Computed values

| Crystal | Symmetry | System | Theory | Remark | Result |
|---|---|---|---|---|---|
| hafnium | P6₃/mmc, no. 194 | C bound to a monovacancy, vacancy creation plus C insertion beside 6 Hf, CH₄ dissociating to supply C and give off H₂ | PBEsol on rescaled r²SCAN geometries | not checked against measurements; a site further from the vacancy may bind it more | dissolution energy neglecting zero-point vibrations 1.91 eV; impurity solution energy after r2SCAN zero-point correction 1.36 eV |
| silver | Fm-3m, no. 225 | Cd(Ag) | optB86b-vdW on r²SCAN geometries | not checked against measurements | Cd defect formation energy (reference: elemental bulk Cd) -0.25 eV |
| scandium trialuminide | Pm-3m, no. 221 | Re(Al) | PBEsol on r²SCAN geometries | not checked against measurements | solution energy of Re relative to bulk Re and bulk Al 0.64 eV |
| ditantalum nitride | P-31m, no. 162 | Rhᵢ | r2SCAN | not checked against measurements; a lower, disordered structure isn't counted | Rh defect formation energy (reference: elemental bulk Rh) 5.53 eV |
| TiSi2 | Fddd | Os on Ti's site | r2SCAN | not checked against measurements | solution energy of Os relative to bulk Os and bulk Ti 0.75 eV |
| niobium nitride | P-6m2, no. 187 | Hf(Nb), chemical potentials bounded by the elemental phases or spontaneous vacancy formation, competing compounds not considered | r2SCAN | not checked against measurements | Hf impurity formation energy in the Nb-rich limit, referenced to bulk Hf -0.35 eV; Hf impurity formation energy in the N-rich limit, referenced to bulk Hf -3.00 eV |
| TiC | Fm-3m | N trapped at a vacancy of C, N next to 6 Ti, including the vacancy's formation, N taken from N2 gas, removed C referred to the pure element | r²SCAN+rVV10 on rescaled r²SCAN geometries | not checked against measurements | dissolution energy neglecting zero-point vibrations -2.37 eV; impurity solution energy after r2SCAN zero-point correction -2.35 eV |
| dinickel silicide | Pnma, no. 62 | one Ar atom captured by the Ni monovacancy, lowest among symmetry-inequivalent Ni sites, Ar coordinated by 10 Ni + 6 Si, incl. vacancy formation, μ(Ar) from gaseous Ar, μ(Ni) from elemental Ni | PBEsol on rescaled r²SCAN geometries | not checked against measurements | dissolution energy neglecting zero-point vibrations 8.74 eV; impurity solution energy after r2SCAN zero-point correction 8.78 eV |